Simulation summary

RbTlSe3 [Cmc21] by r2SCANh => ΔHf -0.63 eV/atom
monoclinic Ni15O48OsSr16 [Cm, no. 8] by r2SCAN+U => crystal density 5.51 g/cm³, formation energy ΔEcp relative to the most competing phases 27 meV/atom
tetragonal MgP2Sn [I-42d, no. 122] by QSGW with the vertex => fundamental gap from vertex-corrected quasiparticle self-consistent GW 2.24 eV, lowest direct QP bandgap (QSGW incl. vertex correction) 2.24 eV
tetragonal ordered Hg0.5Zn0.5Se [I-42d, no. 122] by r²SCAN => compression modulus 57 GPa
monoclinic AlPt6Tb2 [C2/m, no. 12] by r2SCAN+rVV10 => elongation of the crystal's equilibrium form 1.02, equilibrium crystal shape (ECS) flatness 1.513, percentage of total facet area from the dominant form in the equilibrium morphology 32 %, average surface energy of the equilibrium crystal shape 1.77 J m-2, 5 nm particle formation energy -0.900 eV/atom, equilibrium crystal shape (ECS) sphericity Ψ 0.92
monoclinic C2HN7O6(001) surface [P2_1/c, no. 14] by r2SCAN+rVV10 => E_surf 0.21 J m-2
hexagonal Pb3Th5(10-12) surface [P6_3/mcm, no. 193] by RPBE => adsorption energy of intact NH3 (RPBE) -0.69 eV
Sb2TeSe2 [R-3m] by r2SCAN+rVV10 => crystal density 6.07 g/cm³, formation energy ΔEcp relative to the most competing phases 48 meV/atom, cohesive energy 2.87 eV/atom
ZnXe7I8F56 [C2/m] by r2SCAN+rVV10 => net magnetic moment μ 0.00 Bohr magnetons per atom
perovskite GaO3Y by r²SCAN => net magnetic moment μ 0.00 Bohr magnetons per atom
triclinic ordered NiGe0.125Si0.875 [P-1, no. 2], Cl at an interstitial site by r²SCAN (remark: with the framework broken) => binding energy Eb of one inserted Cl atom -4.54 eV
NiPt2Te2 [C2/c], (001) surface, no spin by r2SCAN+rVV10 => E_surf 0.52 J m-2
hexagonal C3SiV4 [P6_3/mmc, no. 194] by r²SCAN => average volume per atom 10.1 Å3/atom
Fe2TiSi [Fm-3m], (110) surface, no spin by r²SCAN => E_surf 3.03 J m-2
Fe7RhSe16 [R-3], (20-25) surface, no spin by r²SCAN => E_surf 1.07 J m-2
orthorhombic Ca3N3V [Cmcm, no. 63], H at an interstitial site by the study of a defect in DD-RSH-CAM (on r2SCAN+rVV10's structures) => EA − E_VBM of the defect (DD-RSH-CAM) 2.32 eV, min(ET − EV, EC − ET) for the deepest defect level in DD-RSH-CAM 1.14 eV, DD-RSH-CAM donor ionization energy of interstitial hydrogen (level below EC) 1.14 eV